{"formula": "ordered Sn0.125Ge0.75Si0.125", "sg": "I-4, tetragonal", "case": "+3% biaxial strain in the (001) plane, other dimensions held", "xc": "r²SCAN", "average nearest-neighbor distance ⟨d_NN⟩ [angstrom]": 2.510, "shortest Ge–neighbor distance in the first coordination shell [angstrom]": 2.477, "longest Ge–X distance (X = first-shell neighbor) [angstrom]": 2.659}
{"formula": "YAuAgAl", "sg": "F-43m, cubic", "case": "on the lattice of YAuAgIn", "xc": "r²SCAN", "average nearest-neighbor distance ⟨d_NN⟩ [angstrom]": 3.006, "Al-site bond length averaged over the 8 nearest neighbours [angstrom]": 3.006}
{"formula": "Sr3Ti2ZrO9", "sg": "P-3m1, trigonal", "case": "+2.4% biaxial strain in the (0001) plane, other dimensions held", "xc": "r²SCAN", "average nearest-neighbor distance ⟨d_NN⟩ [angstrom]": 2.152, "shortest Ti–neighbor distance in the first coordination shell [angstrom]": 1.969, "longest Ti–X distance (X = first-shell neighbor) [angstrom]": 2.010}
{"formula": "CaNi2AgZn2", "sg": "P-3m1, trigonal", "case": "on the lattice of CaAu2AgZn2", "xc": "r²SCAN", "average nearest-neighbor distance ⟨d_NN⟩ [angstrom]": 2.632, "Ni-site bond length averaged over the 10 nearest neighbours [angstrom]": 2.873}
{"formula": "Al2NP", "sg": "Cm", "case": "-3% uniaxial strain along [100], other dimensions held", "xc": "r²SCAN", "average nearest-neighbor distance ⟨d_NN⟩ [angstrom]": 2.000, "shortest P–neighbor distance in the first coordination shell [angstrom]": 2.278, "longest P–X distance (X = first-shell neighbor) [angstrom]": 2.338}
{"formula": "K2SrCd2S4", "sg": "C2/m, monoclinic", "case": "on the lattice of K2SrZn2S4", "xc": "HSE", "average nearest-neighbor distance ⟨d_NN⟩ [angstrom]": 2.678, "Cd-site bond length averaged over the 4 nearest neighbours [angstrom]": 2.553}
{"formula": "MnZnCl2", "sg": "C2/m, monoclinic", "case": "on the lattice of MnHgCl2", "xc": "GGA-PBEsol", "average nearest-neighbor distance ⟨d_NN⟩ [angstrom]": 2.758, "Zn-site bond length averaged over the 12 nearest neighbours [angstrom]": 3.698}
{"formula": "ordered Cs0.5Rb0.5CdP", "sg": "P4mm, tetragonal", "case": "on the lattice of CsRbCd2As2", "xc": "r²SCAN", "average nearest-neighbor distance ⟨d_NN⟩ [angstrom]": 3.038, "P-site bond length averaged over the 4 nearest neighbours [angstrom]": 2.767}
{"formula": "ordered Sn0.5Ge0.125Si0.375", "sg": "R3m, rhombohedral", "case": "+4.5% shear strain between [1-100] and [0001]", "xc": "r²SCAN", "average nearest-neighbor distance ⟨d_NN⟩ [angstrom]": 2.555, "shortest Sn–neighbor distance in the first coordination shell [angstrom]": 2.600, "longest Sn–X distance (X = first-shell neighbor) [angstrom]": 2.790}
{"formula": "AuGa2", "sg": "Ibam", "xc": "GGA-PBEsol", "average nearest-neighbor distance ⟨d_NN⟩ [angstrom]": 2.593, "unit cell dimension a [angstrom]": 6.219, "b [angstrom]": 6.247, "lattice constant c [angstrom]": 5.427, "Ga-site bond length averaged over the 5 nearest neighbours [angstrom]": 2.709}
{"formula": "AgGaTe2", "sg": "I-42d, tetragonal", "case": "+3.6% shear strain between [100] and [001]", "xc": "HSE", "average nearest-neighbor distance ⟨d_NN⟩ [angstrom]": 2.677, "shortest Ag–neighbor distance in the first coordination shell [angstrom]": 2.797, "longest Ag–X distance (X = first-shell neighbor) [angstrom]": 2.804}
{"formula": "ordered Cd0.5Zn0.5Se0.5Te0.5", "sg": "P3m1, trigonal", "case": "-4.5% biaxial strain in the (0001) plane, other dimensions held", "xc": "HSE", "average nearest-neighbor distance ⟨d_NN⟩ [angstrom]": 2.534, "shortest Se–neighbor distance in the first coordination shell [angstrom]": 2.418, "longest Se–X distance (X = first-shell neighbor) [angstrom]": 2.587}
{"formula": "CsLiGeF6", "sg": "P312, trigonal", "case": "+3% biaxial strain in the (0001) plane, other dimensions held", "xc": "HSE", "average nearest-neighbor distance ⟨d_NN⟩ [angstrom]": 1.983, "shortest F–neighbor distance in the first coordination shell [angstrom]": 1.810, "longest F–X distance (X = first-shell neighbor) [angstrom]": 1.810}
{"formula": "Be2Al2Si2P5N", "sg": "P1, triclinic", "case": "-3.6% uniaxial strain along [100], other dimensions held", "xc": "r²SCAN", "average nearest-neighbor distance ⟨d_NN⟩ [angstrom]": 2.016, "shortest N–neighbor distance in the first coordination shell [angstrom]": 1.825, "longest N–X distance (X = first-shell neighbor) [angstrom]": 1.992}
{"formula": "Hf2PtSe3STe2", "sg": "Cm, monoclinic", "case": "+3% biaxial strain in the (001) plane, other dimensions held", "xc": "r²SCAN+D3(BJ)", "average nearest-neighbor distance ⟨d_NN⟩ [angstrom]": 2.599, "shortest Te–neighbor distance in the first coordination shell [angstrom]": 2.688, "longest Te–X distance (X = first-shell neighbor) [angstrom]": 2.951}
{"formula": "infinite-layer SrCuO2", "sg": "P4/mmm", "case": "+6.75% shear strain between [110] and [001]", "xc": "r²SCAN", "average nearest-neighbor distance ⟨d_NN⟩ [angstrom]": 2.101, "shortest Sr–neighbor distance in the first coordination shell [angstrom]": 2.544, "longest Sr–X distance (X = first-shell neighbor) [angstrom]": 2.668}